Calculated properties

When IrF6 (g) + 3 CH3CH(CH3)OH (g) = Ir (s) + 3 CH3C(CH2)OH (g) + 6 HF (g) is calculated with optB88-vdW//rev-vdW-DF2 (remark: this method missed its lab check, putting depositions too far uphill), the ΔE_elec of reaction is -2.02 eV, the reaction Gibbs energy at 200 °C with all gaseous species at partial pressures of 1 bar is -5.82 eV, the reaction Gibbs energy at 300 °C with all gaseous species at partial pressures of 1 bar is -6.54 eV and the reaction Gibbs energy at 400 °C with all gaseous species at partial pressures of 1 bar is -7.27 eV.

When the Na_{Y} defect in trigonal yttrium oxyfluoride is calculated with r²SCAN (remark: this charge state isn't settled), the nearest-neighbour distance d_NN of Na (neighbour: F), charge +2 is 2.09 Å, the distance of the Na atom from the lattice site, charge +2 is 0.62 Å, the nearest-neighbour distance d_NN of Na (neighbour: F), charge +1 is 2.16 Å and the distance of the Na atom from the lattice site, charge +1 is 0.49 Å.

When the band of the rock of CH3 bonded to O (4 modes per cell) at the reacting site after the step O-H* + Si(nPr)(OMe)3 → O-Si(nPr)(OMe)2* + MeOH on amorphous SiO2 with a surface OH density of 4.1 nm⁻² (1.5 nm² cell) is calculated with r2SCAN+rVV10 (remark: such values missed their lab check in r2SCAN+rVV10; one small patch, and a learned potential made the glass; the product may have lower forms), the lower end of the band's harmonic frequency range is 1175 cm⁻¹ and the maximum harmonic wavenumber among the band's modes is 1212 cm⁻¹.

When tetragonal BaNi2P4 (r2SCAN structure) is calculated with GGA-PBEsol, the average carrier speed at the Fermi level is 5.12 ×10⁵ m/s.

When L12 HfRh3 (r2SCAN structure) is calculated with LAK + Boltzmann transport with a constant mean free path (remark: the same calculation in r2SCAN missed its lab check), the 1/(e·abs(mean R_H)) at 295 K is 4.69 ×10²² cm⁻³ and the Hall mobility at 295 K divided by the mean free path in nm is 1.77 cm²/Vs.

When an inhibitor layer of 1,3-dimethylimidazol-2-ylidene (bound by IMe → C5H7N2* + ½ H2) on bare Cu(111) (1.48 nm² cell, 0.7 molecules per nm²) is calculated with r2SCAN+rVV10, the A_vdW/A_surface, with A_vdW the area covered by the molecules' van der Waals spheres is 0.20, the largest opening diameter is 9.6 Å and the average adsorbate height above the surface (to the top atom of each molecule) is 5.3 Å.

We ran ωB97M-V//ωB97X-D3(BJ) on gaseous Sc(OMe) (name: methoxoscandium) (remark: not checked against measurements; spin-contaminated) and found that its anion VDE is 0.60 eV.

When the reaction of HF with Si(OH)3–OSi(OSiH3)3 (model compound for SiO2) that cleaves the Si–O linkage in aqueous solution (3 further explicit waters, etchant at 1 mol/L, associative path) is calculated with LC-ωPBE-D3(BJ)/SMD//B3LYP-D4 (remark: this method missed its lab check; the change with temperature is unreliable), the log10 of the Eyring rate constant per bond (s⁻¹) at 80 °C and 1 M etchant is 1.8.

We ran HSE06-D3(BJ)//r2SCAN+rVV10 with a ωB97M-V cluster correction on the etch step (*Si)SiF3 + *Si-F → *Si + *Si + SiF4(g) (SiF4 leaving, with a neighbour's F; once the site has reacted with 2 F2) on Si(100)-(2×1), with one F on each dimer atom (1.18 nm² cell) (remark: r2SCAN+rVV10 missed its lab check on barriers) and found that its energy barrier is 1.55 eV and its barrier for the reverse step, starting from the adsorbed products is 0.89 eV.

We ran r²SCAN on interstitial O at the Σ11 (113)[1-10] symmetric tilt grain boundary in L12 Al3Sc (one solute atom per 1.11 nm²) (remark: not checked against measurements) and found that its energy of the solute at its most stable segregation site minus that at an interstitial site in bulk Al3Sc is -1.13 eV.

We ran scalar-relativistic r2SCAN on an isolated pair of neutral Sb and Tl atoms (lowest electronic state found, spin-unrestricted) and found that its ⟨S²⟩ value at R = 2.6 Å is 2.01.

When the C_{O} defect in monoclinic HZO (Pc, #7) (an ordered alloy, in its lowest form at each charge) is calculated with r²SCAN (remark: the supercell may bias an open shell's anisotropy; not checked against measurements), the lowest eigenvalue of the elastic dipole tensor in charge state +3, with the Fermi level at the VBM (positive for lattice expansion) is 5.7 eV, the elastic dipole tensor, middle principal component, q = +3, E_F at VBM, positive if the defect expands the lattice is 8.4 eV and the maximum principal elastic dipole, charge +3, E_F − E_VBM = 0 (positive for expansion) is 15.2 eV.